AgSi2P3 (Imm2), (132) surface | r2SCAN+rVV10 | specific surface energy 1.0 J/m^2
K2Ba2Bi2WTeO12 (P2/m) | r²SCAN | magnetization M 0.0 μB per atom
CaAs2O6 (P-31m) | first-order quasi-harmonic phonons in HSE06 (with r2SCAN's k-mesh correction) | V(300 K) from first-order QHA with HSE06 11.59 Å³ per atom | fraction of the positive contribution to thermal expansion canceled by modes with negative Grüneisen parameters at room temperature (HSE06) 1 % | coefficient of thermal expansion αa at room temperature calculated with the HSE06 hybrid functional 5.0 ppm/K | HSE06 linear thermal expansivity parallel to b at room temperature 5.0 ppm/K | axial TEC (1/c)(dc/dT) at room temperature from HSE06 8.9 ppm/K | minimum linear thermal expansion coefficient over all directions at room temperature (HSE06) 5.0 ppm/K
Li2LuYFe2H12 (F-43m) | HSE06 | theoretical VBM–CBM gap 4.0 eV
ZrNb5 intermetallic (P4/mmm) | r²SCAN | magnetization M 0.0 μB per atom
MnBe3 intermetallic (P6_3/mmc) | r²SCAN | D_calc 3.79 g cm⁻³ | E_hull (compound itself excluded from the hull) 82 meV/atom | atomization energy per atom 3.76 eV atom⁻¹ | DOS at the Fermi level 0.29 per eV per atom
InSiTe3 (R-3) | r2SCAN+rVV10 | magnetization M 0.0 μB per atom
NaLiB2C2 (P6_3/mmc) | r²SCAN | bulk modulus B 151 GPa
SiSF8 (R3) | HSE06 | theoretical VBM–CBM gap 7.1 eV
hafnium titanium oxide (Hf7Ti2O9) (P-62m) | r2SCAN+U | shear modulus 138 GPa | elastic modulus (E) 343 GPa
silver cadmium phosphide (Ag2CdP8) (P2_1/c) | r2SCAN+rVV10 | D_calc 4.47 g cm⁻³ | E_hull (compound itself excluded from the hull) 5 meV/atom | atomization energy per atom 3.36 eV atom⁻¹
titanium molybdenum nitride (Ti7MoN8) (R3m) | r²SCAN | volume per atom 10 Å³ per atom
PaB12 (Fm-3m), (211) surface | r²SCAN | specific surface energy 3.1 J/m^2
Sr2PtAs2 (Immm) | r²SCAN (remark: without spin-orbit coupling) | theoretical VBM–CBM gap 0.0 eV
SrRh2B3 (I4/mmm) | PBEsol | volume per atom 13 Å³ per atom
titanium tantalum vanadium oxide (Ti2Ta3V3O16) (P1) | HSE06 | theoretical direct band gap 2.51 eV